Within rev-vdW-DF2, Al(CH3CH(CH2)CH3)(Me-amd) adsorbed on Al/Sc-terminated Al3Sc(111) (Me-amd: N,N'-dimethylacetamidinate) is found to have a nearest-neighbour distance from adsorbate Al to surface Al of 2.75 Å, a closest Al(ads)–Sc(surf) contact of 3.02 Å, a closest N(ads)–Sc(surf) contact of 2.46 Å, a longest intra-adsorbate Al-C bond length of 2.42 Å, a largest C-C bond length inside the adsorbate of 1.53 Å and a longest intra-adsorbate Al-N bond length of 2.00 Å.
Within rev-vdW-DF2, AlH(CH3)2Cl adsorbed on Al-terminated θ-CuAl2(001) (remark: an adsorbate has partly split) is found to have a nearest-neighbour distance from adsorbate Al to surface Al of 2.81 Å, a closest Cl(ads)–Al(surf) contact of 2.23 Å, a closest H(ads)–Al(surf) contact of 1.68 Å, a r(Al–C) within the adsorbate of 1.99 Å, a r(Al–Cl) within the adsorbate of 2.84 Å and a r(Al–H) within the adsorbate of 1.83 Å.
Al(N(CH3)2)2(CH3) adsorbed on Al-terminated γ-TiAl(110) was studied in rev-vdW-DF2, where its nearest-neighbour distance from adsorbate Al to surface Al equals 2.83 Å, its closest Al(ads)–Ti(surf) contact equals 2.97 Å, its closest N(ads)–Al(surf) contact equals 2.00 Å, its r(Al–C) within the adsorbate equals 1.99 Å, its r(Al–N) within the adsorbate equals 2.03 Å and its r(C–N) within the adsorbate equals 1.48 Å.
Within rev-vdW-DF2, Al(N(CH3)3) adsorbed on Al-terminated Al3Ti(110) is found to have a nearest-neighbour distance from adsorbate Al to surface Al of 2.51 Å, a r(Al–N) within the adsorbate of 2.11 Å and a longest intra-adsorbate C-N bond length of 1.49 Å.
Within rev-vdW-DF2, AlClF adsorbate on RuAl(100), Al-terminated is found to have a nearest-neighbour distance from adsorbate Al to surface Al of 2.70 Å, a closest Cl(ads)–Al(surf) contact of 2.41 Å, a closest F(ads)–Al(surf) contact of 1.86 Å, a r(Al–Cl) within the adsorbate of 2.40 Å and a r(Al–F) within the adsorbate of 1.87 Å.
Al(N(CH3)2)3F/Al3Ta(110) (Al-terminated) was studied in rev-vdW-DF2, where its nearest-neighbour distance from adsorbate Al to surface Al equals 3.04 Å, its closest N(ads)–Al(surf) contact equals 2.03 Å, its longest intra-adsorbate Al-N bond length equals 2.05 Å, its longest intra-adsorbate C-N bond length equals 1.49 Å and its r(Al–F) within the adsorbate equals 1.71 Å.